Computed values

- RuCl2(NH2) + Cl⁺ + 2e⁻ channel in the electron ionization of gas-phase RuCl3(NH2): r²SCAN-D4//ωB97X-D3(BJ) (remark: not checked against measurements) 0 K thermochemical threshold energy 15.92 eV
- a Ge vacancy near the interface of pseudomorphic Si0.75Ge0.25 on Si(001), 0.7 Å into the Si0.75Ge0.25 from interface 1, at a site bonded to 4 Si: TASK (remark: one site in one model; the defect moves or rebonds away from this site; the same calculation in HSE06 missed its lab check) ε(-1/-2) − E_VBM, Si0.75Ge0.25 0.54 eV
- Ir(111), with a quarter layer of O in fcc hollows (2×2), C atom (bonded to N and 2 C; C-N 1.35 Å, C-C 1.39 to 1.41 Å) of intact adsorbed benzotriazole, coverage 0.98 per nm²: r²SCAN on r²SCAN+rVV10 geometries Bader atomic charge q(C) in the electronic ground state 0.34 e, Q_Bader of C (final state, incl. core-hole charge) -0.80 e, Bader electrons gained by the adsorbate upon core-hole creation (overestimates the charge transfer) 0.67
- Co(0001) (clean surface), reaction [C2H3O2]* + MoO2Cl2 → Cl* + [C2H3O2]MoO2Cl* at a full inhibitor layer of acetic acid (bound by AcOH → C2H3O2* + ½ H2; 6.8 per nm²), 1.47 nm² cell, gas at 10 Pa: transition-state theory on r²SCAN+rVV10 (remark: not checked against measurements; no saddle was found; the adsorbed precursor is ionized, so this holds only at about one per cell; the product can fall back, so it assumes a further step that takes 1 s; the products lie above the transition state; with estimated vibrations) log10 of the net rate per site in s⁻¹ at 250 °C, ignoring competing reactions -9.3, log10 of the net rate per site in s⁻¹ at 400 °C, ignoring competing reactions -10.2, log10 of the net rate per site in s⁻¹ at 550 °C, ignoring competing reactions -10.8
- an interstitial O2 molecule in amorphous InGaZnO4, at a site beside a void where it rests at charge 0 as a triplet O2 molecule, with O bonded to no metal, and O bonded to Zn at 2.25 Å, Fermi level at the conduction band minimum, against O2 gas: HISS (remark: a learned potential made the glass; not checked against measurements, and a related check on crystals missed; without dispersion; one site in one model) formation energy of the defect in the 0 charge state 1.48 eV, formation energy of the defect in the -1 charge state 0.15 eV, formation energy of the defect in the -2 charge state -0.76 eV
- reaction TiI* → Ti* + I* on Si-terminated TiSi(210) (axes b < c < a): harmonic transition-state theory on rev-vdW-DF2 (remark: this method missed its lab check on barriers) log10 k_fwd (s⁻¹) at 200 °C 2.1, log10 k_fwd (s⁻¹) at 300 °C 3.8, log10 k_fwd (s⁻¹) at 400 °C 5.1, log10 of the reverse rate constant in s⁻¹ at 300 °C, per site at unit coverages 12.6
- c-[C(CH(CH3)2)CHCHC(CH2)CHCH]* + O* → c-[C(C(CH3)2)CHCHC(CH2)CHCH]* + OH* on Ru(0001): rev-vdW-DF2 (remark: not checked against measurements) reaction energy with each species adsorbed separately 0.49 eV
- wurtzite AlN, H on the N site: hybrid DFT (HSE06) (remark: the host's gap may be too narrow) (+2/0) thermodynamic transition level above the valence band edge 3.17 eV, (+2/0) thermodynamic transition level below the conduction band edge 2.43 eV, acceptor ionization energy (0/−1) 4.85 eV, (0/−1) thermodynamic transition level below the conduction band edge 0.75 eV, (−1/−2) thermodynamic transition level above the valence band edge 5.18 eV, (−1/−2) thermodynamic transition level below the conduction band edge 0.42 eV
- gaseous HfH3(SH), name: trihydrido(sulfanyl)hafnium: ωB97M-V without VV10//ωB97X-D3(BJ) μ 0.62 D
- a free-standing (110) film of 4 cation layers cut from monoclinic (P21/c) ZrO2, bare: HSE06 on r²SCAN+rVV10 geometries (remark: this method missed its lab check; the k-mesh can miss a band edge) ionization energy from the bulk VBM averaged over both surfaces 6.82 eV
- Ga-doped Ge (Fd-3m, 3.4×10²⁰ cm⁻³, 0.781 at.% substitutional Ga), periodic array of neutral dopants, at the undoped r2SCAN lattice, no spin-orbit coupling, conduction band edge taken at L: LAK on r²SCAN geometries (remark: the same calculation in HSE06 missed its lab check) calculated shift in band-gap energy when the undoped host is given as many holes, balanced by a uniform negative background charge 0.002 eV, increase in the optical gap ΔE_g,opt (undoped host, equal hole density in jellium) 0.408 eV, optical mass of the pristine host at the same hole density with compensating jellium 0.279 mₑ, unscreened intraband plasma energy ħω_p of the undoped host cell charged with an equal number of holes in jellium 1.30 eV
- e + CH2FCN → F + CH2CN+ + 2e (dissociative ionization, gas phase), parent molecule: fluoroacetonitrile: PBE0-D3(BJ)//ωB97X-D3(BJ) 0 K thermochemical threshold energy 14.43 eV
- amorphous phase of In-Ga-Zn-O with 5:1:6 cation stoichiometry, O atom (bonded to 4 Zn; 3.57 Å from the defect) at interstitial H (charge -1; as a hydroxyl; nearest metals Zn at 2.4 Å, In at 2.6 Å, In at 2.8 Å, In at 2.9 Å and In at 3.1 Å): LAK on r²SCAN geometries (remark: such values missed their lab check; a learned potential made the glass; metals trap two of the electrons, and in HSE06 such forms are almost never as stable as charge +1; includes a lasting rearrangement of the glass) C_Q (e²qQ/h) of ¹⁷O 1.45 MHz
- CH3CH(CH3)NCHCHNC(CH2)CH3* → CH3CH(CH3)NCHCHNC(CH)CH3* + H* on Al/Co-terminated CoAl(110): harmonic transition-state theory on rev-vdW-DF2 (remark: this method missed its lab check on barriers; the program warned about an electronic state) log10 k_fwd (s⁻¹) at 200 °C 11.5, log10 k_fwd (s⁻¹) at 300 °C 11.9, log10 k_fwd (s⁻¹) at 400 °C 12.1, log10 of the reverse rate constant in s⁻¹ at 300 °C, per site at unit coverages 8.1, log10 of the fraction of gas-phase collisions with the surface that lead to reaction at 300 °C 0.0
- gaseous GeH3(vinyl), name: vinylgermane: ωB97M-V//ωB97X-D3(BJ) C 2p character of the orbital vacated on vertical ionization 85 %, H 1s character of the orbital vacated on vertical ionization 10 %, √⟨r²⟩ of the orbital emptied upon vertical ionization 1.6 Å
- amorphous In-Zn oxide (In:Zn = 1:5), O atom (bonded to 1 In and 3 Zn; 3.03 Å from the defect) at interstitial H (charge -1; as a hydroxyl; nearest metals In at 2.3 Å, Zn at 2.4 Å, Zn at 2.5 Å, Zn at 2.5 Å and Zn at 2.6 Å): DFT (r2SCAN) (remark: such values missed their lab check; a learned potential made the glass; metals trap two of the electrons, and in HSE06 such forms are almost never as stable as charge +1) C_Q (e²qQ/h) of ¹⁷O -1.45 MHz, electric field gradient asymmetry parameter 0.70
- dissociative electron capture by gaseous Ta(O)H2 to give TaH2 + O⁻: r²SCAN-D4//ωB97X-D3(BJ) (remark: not checked against measurements; a ground state's spin is unsure) 0 K thermochemical threshold energy 7.11 eV
- amorphous In-Ga-Zn oxide (In:Ga:Zn = 3:1:1), H on metal at an O vacancy holding two H (charge +2): DFT (r2SCAN) (remark: such values missed their lab check, which had only other elements; a learned potential made the glass) mean magnitude of the ²H quadrupolar coupling constant C_Q over 4 sites 0.054 MHz, ²H C_Q magnitude (min. of 4 sites) 0.038 MHz, largest absolute ²H quadrupole coupling constant C_Q among 4 sites 0.060 MHz, ²H C_Q magnitude std. dev. (1σ, 4 sites) 0.010 MHz
- cubic ordered Si0.5Ge0.5 (F-43m), Si recoil, bonded to 4 Ge, 144-atom cell at 0 K, kicked along [1 1 0.17], 28° from pointing at a bonded neighbour, on a line that passes 0.5 Å from the Si atom 3.9 Å ahead: r²SCAN molecular dynamics maximum kinetic energy of any atom other than the PKA at a recoil energy of 42.8 eV 8.3 eV
- CH3CH2CH2CH2* → CH3CH2CH2CH* + H* on the Al-terminated θ-CuAl2(001) surface: r²SCAN+rVV10//rev-vdW-DF2 (remark: the same calculation in rev-vdW-DF2 missed its lab check) barrier height from the adsorbed reactant to the transition state 1.42 eV
- gas-phase dissociative ionization e⁻ + Sc(vinyl)Cl2 → Sc(vinyl)Cl⁺ + Cl + 2 e⁻: r²SCAN-D4//ωB97X-D3(BJ) (remark: not checked against measurements) 0 K thermochemical threshold energy 11.55 eV
- single oxygen vacancy near the interface between (100)-oriented orthorhombic Hf0.5Zr0.5O2 and the amorphous SiO2 beneath it, 4.4 Å into the amorphous SiO2 from interface 1, at a site bonded to 2 Si: TASK (remark: one site in one model; shallow levels aren't counted) preferred charge state with E_F at the top of the valence band of orthorhombic Hf0.5Zr0.5O2 2 e, preferred charge state with E_F at the bottom of the conduction band of orthorhombic Hf0.5Zr0.5O2 0.00 e
- F_Mo defect 2.4 Å beneath the Si-terminated (110) surface of Mo3Si: rev-vdW-DF2 (remark: this method missed its lab check on pure metals) formation energy of substitutional F on the Mo site relative to HF(g) − 1/2 H2(g) and Mo(s) 3.06 eV, solute segregation energy (zero at the corresponding site 4.1 Å deep, negative where this site is more stable) -0.17 eV
- gaseous As(vinyl), name: vinylarsenic: PBE0-D3(BJ)//ωB97X-D3(BJ) (remark: the singlet is spin-contaminated, so the true gap is probably about twice this) singlet–triplet electronic energy gap (E_S − E_T) 0.30 eV